PET-OMAD-S (machine-learned potential) run on CdPbTi2 in Pmmm, biaxial ε∥ = +0.75%, (001) plane finished: lowest q = 0 optical phonon frequency ν_opt (minus sign if imaginary) = 70.06 cm⁻¹
WC run on TlGaSSe, sheet finished: lowest q = 0 optical phonon frequency ν_opt (minus sign if imaginary) = 37.61 cm⁻¹
GGA-PBEsol run on AlInNSb in P3m1 finished: lowest q = 0 optical phonon frequency ν_opt (minus sign if imaginary) = 60.54 cm⁻¹
AM05 run on AsBiGa2 in P-4m2, biaxial ε∥ = -0.75%, (110) plane finished: lowest q = 0 optical phonon frequency ν_opt (minus sign if imaginary) = 46.13 cm⁻¹
PET-OMat-S (machine-learned potential) run on Al2NiRu in P4/mmm finished: lowest q = 0 optical phonon frequency ν_opt (minus sign if imaginary) = 160.7 cm⁻¹
SevenNet-l3i5+D3(BJ) (machine-learned potential) run on orthorhombic La2O7Ti2 in Cmc21 finished: lowest q = 0 optical phonon frequency ν_opt (minus sign if imaginary) = 42.36 cm⁻¹
MACE-MPA-0 (machine-learned potential) run on Al3As2Sb in Imm2, +1% uniaxial deformation along [010] finished: lowest q = 0 optical phonon frequency ν_opt (minus sign if imaginary) = 79.11 cm⁻¹
PET-OMat-S (machine-learned potential) run on CaCrNbO6Pb in F-43m finished: lowest q = 0 optical phonon frequency ν_opt (minus sign if imaginary) = -169.6 cm⁻¹
PET-OMAD-S (machine-learned potential) run on Al7As6Sb in R3m finished: lowest q = 0 optical phonon frequency ν_opt (minus sign if imaginary) = 35.31 cm⁻¹
GGA-PBEsol run on GeO4Zr in P-4m2 finished: lowest q = 0 optical phonon frequency ν_opt (minus sign if imaginary) = -79.03 cm⁻¹
GGA-PBEsol run on HfSeTe, two-dimensional crystal, strained +0.75% along both in-plane axes finished: lowest q = 0 optical phonon frequency ν_opt (minus sign if imaginary) = 88.80 cm⁻¹
EAM (force field) run on AgAl in P-6m2 (remark: doubtful: it relaxed to a cell whose proportions differ from the given one's by over 8%) finished: lowest q = 0 optical phonon frequency ν_opt (minus sign if imaginary) = 93.22 cm⁻¹
GGA-PBEsol run on Al2BaHfO6 in R32 finished: lowest q = 0 optical phonon frequency ν_opt (minus sign if imaginary) = -238.5 cm⁻¹, average high-frequency dielectric constant = 4.735, long-wavelength refractive index n∞ averaged over polarisation directions = 2.176, extraordinary minus ordinary refractive index = 0.016
GGA-PBEsol run on InN4ScY2 in C2/m, +1.2% uniaxial deformation along [001] finished: lowest q = 0 optical phonon frequency ν_opt (minus sign if imaginary) = 112.0 cm⁻¹, average high-frequency dielectric constant = 9.525
r2SCAN+D3(BJ)-ATM run on CdCl2 in R-3m, biaxial ε∥ = +1%, (0001) plane finished: lowest q = 0 optical phonon frequency ν_opt (minus sign if imaginary) = 133.7 cm⁻¹, average high-frequency dielectric constant = 3.234, long-wavelength refractive index n∞ averaged over polarisation directions = 1.798, extraordinary minus ordinary refractive index = -0.158; vs measured: unstrained CdCl2 (R-3m): refractive index 1.85 (at 589 nm, middle principal value)
MACE-MPA-0 (machine-learned potential) run on GeSi2 in I-4m2 finished: lowest q = 0 optical phonon frequency ν_opt (minus sign if imaginary) = 105.4 cm⁻¹
GGA-PBEsol run on AsCaCdI in Pmm2 finished: lowest q = 0 optical phonon frequency ν_opt (minus sign if imaginary) = 27.01 cm⁻¹
GGA-PBE run on CsCdIBr2 in P4/mmm finished: lowest q = 0 optical phonon frequency ν_opt (minus sign if imaginary) = 17.59 cm⁻¹
MACE-MPA-0 (machine-learned potential) run on CoCr4CuO8 in F-43m (remark: not the ground state) finished: lowest q = 0 optical phonon frequency ν_opt (minus sign if imaginary) = 116.0 cm⁻¹
GGA-PBEsol run on MgO3Ti in Pm-3m finished: lowest q = 0 optical phonon frequency ν_opt (minus sign if imaginary) = -248.2 cm⁻¹
r²SCAN run on Ge7Si in P-43m, biaxial ε∥ = -2%, (110) plane finished: lowest q = 0 optical phonon frequency ν_opt (minus sign if imaginary) = 78.30 cm⁻¹
PET-MAD-S 1.6 (machine-learned potential) run on Al3In3NSb5 in P3m1 finished: lowest q = 0 optical phonon frequency ν_opt (minus sign if imaginary) = -209.8 cm⁻¹
SevenNet-l3i5+D3(BJ) (machine-learned potential) run on Hf3O8Zr in C222 finished: lowest q = 0 optical phonon frequency ν_opt (minus sign if imaginary) = 97.53 cm⁻¹
PET-MAD-S 1.6 (machine-learned potential) run on AlBa4Sn3 in Pmm2 finished: lowest q = 0 optical phonon frequency ν_opt (minus sign if imaginary) = 30.01 cm⁻¹